Simulation summary

Task: estimate the r²SCAN+rVV10 result for C₁₂H₁₄AgF₆N₆Sb (C2/c, no. 15).
Answer: me* along b 2.3 m₀ and electron m* at 2° relative to the a axis 26 m₀

Task: estimate the r²SCAN result for hannebachite (Ca₂(SO₃)₂·H₂O).
Answer: me* along b 1.8 m₀, c-axis electron effective mass 2.3 m₀ and a-axis electron effective mass 36 m₀

Q: What does r²SCAN give for BO₅SiY (P3₁21, no. 152)?
A: The ab-plane effective electron mass is 3.2 m₀ and the c-axis electron effective mass is 2.1 m₀.

Task: estimate the r²SCAN+rVV10 result for BiBrSr₂ (R-3m, no. 166).
Answer: ab-plane effective electron mass 0.22 m₀ and c-axis electron effective mass 0.28 m₀

Task: estimate the r²SCAN result for O₆Te₂Th (P2₁/c, no. 14).
Answer: conduction-band effective mass at 2° from [10−1] 1.8 m₀, me* along b 2.2 m₀ and conduction-band effective mass at 14° from [101] 4.4 m₀

Task: estimate the r²SCAN result for Cs₂Mo₃O₁₂Th (Pnnm, no. 58).
Answer: a-axis electron effective mass 4.5 m₀ and me* along b 36 m₀

Task: estimate the r²SCAN result for BaGeLiNaS₄ (I-4, no. 82).
Answer: ab-plane effective electron mass 0.62 m₀ and c-axis electron effective mass 0.44 m₀

Task: estimate the r²SCAN+rVV10 result for Cl₃NbO (P-42₁m, no. 113).
Answer: ab-plane effective electron mass 14 m₀ and c-axis electron effective mass 13 m₀

Q: What does r²SCAN give for Ca2Ta2O7 (P21)?
A: The a-axis electron effective mass is 0.71 m₀, the me* along b is 2.1 m₀ and the conduction-band effective mass normal to the (001) plane is 13 m₀.

Q: What does r²SCAN+rVV10 give for CaO₆Te₂Zn (C2/c, no. 15)?
A: The electron effective mass at 8° from c* is 1.8 m₀, the me* along b is 3.3 m₀ and the electron m* at 8° relative to the a axis is 4.8 m₀.

Task: estimate the r²SCAN+U result for AcBa₂O₆U (P2₁/c, no. 14).
Answer: electron effective mass at 10° from c* 1.5 m₀, me* along b 2.6 m₀ and electron m* at 10° relative to the a axis 3.4 m₀

Q: What does r²SCAN give for KMg₂Rb₃Sn₂ (Pm, no. 6)?
A: The me* along b is 0.22 m₀, the conduction-band effective mass at 5° from [10−1] is 0.39 m₀ and the conduction-band effective mass at 4° from [101] is 0.91 m₀.

Q: What does r²SCAN+U give for CdCs₄F₁₂Ni₃ (R-3m, no. 166)?
A: The ab-plane effective electron mass is 8.0 m₀ and the c-axis electron effective mass is 23 m₀.

Task: estimate the r²SCAN+rVV10 result for F₆Ge₂Sn (C2/c, no. 15).
Answer: electron m* at 6° relative to the a axis 0.91 m₀, me* along b 1.1 m₀ and electron effective mass at 6° from c* 1.4 m₀

Q: What does r²SCAN+U give for NiSb2O6 (P321)?
A: The ab-plane effective electron mass is 0.25 m₀ and the c-axis electron effective mass is 0.23 m₀.

Task: estimate the r²SCAN+rVV10 result for C₈H₁₈O₄S₄ (C2/c, no. 15).
Answer: electron m* at 20° relative to the a axis 12 m₀, me* along b 16 m₀ and electron effective mass at 20° from c* 25 m₀

Task: estimate the r²SCAN result for PbHgTc2O8 (R-3m).
Answer: ab-plane effective electron mass 0.87 m₀

Task: estimate the r²SCAN result for GdO₆Sr₂Ta (C2/m, no. 12).
Answer: me* along b 0.46 m₀, electron effective mass along a direction 3° from [001] 0.58 m₀ and conduction-band effective mass 3° off the bc-plane normal 4.2 m₀

Task: estimate the r²SCAN+rVV10 result for Ho2NBrCl2 (C2/m).
Answer: me* along b 0.72 m₀, conduction-band effective mass at 2° from [10−1] 1.1 m₀ and conduction-band effective mass at 25° from [101] 2.4 m₀

Q: What does r²SCAN+rVV10 give for C₁₁H₁₃CuNO₆ (P2₁, no. 4)?
A: The a-axis electron effective mass is 5.6 m₀ and the me* along b is 46 m₀.

Task: estimate the r²SCAN+rVV10 result for Br₆KLiSb (P312, no. 149).
Answer: ab-plane effective electron mass 2.6 m₀ and c-axis electron effective mass 3.4 m₀

Q: What does r²SCAN give for Sr6Pt(CN2)2N3 (P21212)?
A: The c-axis electron effective mass is 16 m₀ and the me* along b is 48 m₀.

Q: What does r²SCAN+U give for CoO₂₄P₆Ti₄ (R-3, no. 148)?
A: The ab-plane effective electron mass is 24 m₀ and the c-axis electron effective mass is 29 m₀.

Task: estimate the r²SCAN result for Cd₄MgO₅ (I4/mmm, no. 139).
Answer: ab-plane effective electron mass 0.19 m₀ and c-axis electron effective mass 0.20 m₀

Q: What does r²SCAN+U give for orthorhombic O₄PV (Cmcm, no. 63)?
A: The me* along b is 2.8 m₀, the c-axis electron effective mass is 4.2 m₀ and the a-axis electron effective mass is 7.3 m₀.

Task: estimate the r²SCAN+U result for trirutile CoO₆Sb₂.
Answer: ab-plane effective electron mass 0.30 m₀ and c-axis electron effective mass 0.26 m₀

Task: estimate the r²SCAN+rVV10 result for C14H9BrN2 (P21).
Answer: me* along b 5.8 m₀ and conduction-band effective mass 5° off the bc-plane normal 26 m₀

Q: What does r²SCAN+rVV10 give for Ag₂In₂SSe₃ (C2, no. 5)?
A: The electron m* at 2° relative to the a axis is 0.094 m₀, the electron effective mass at 2° from c* is 0.12 m₀ and the me* along b is 0.12 m₀.

Q: What does r²SCAN+rVV10 give for AlBa₂GeP (P2₁/m, no. 11)?
A: The me* along b is 0.34 m₀, the conduction-band effective mass at 13° from [101] is 0.38 m₀ and the me* along [10−1] is 1.9 m₀.

Task: estimate the r²SCAN+rVV10 result for As₂Ba₄O (P2₁/m, no. 11).
Answer: me* along b 0.28 m₀, conduction-band effective mass 2° off the bc-plane normal 0.34 m₀ and electron effective mass along a direction 2° from [001] 0.76 m₀

Task: estimate the r²SCAN result for Sm5Nb2O12 (C2/m).
Answer: me* along b 2.7 m₀ and c-axis electron effective mass 4.4 m₀

Task: estimate the r²SCAN result for Ba₂Cu₃F₁₄Sr (C2/c, no. 15).
Answer: me* along b 5.3 m₀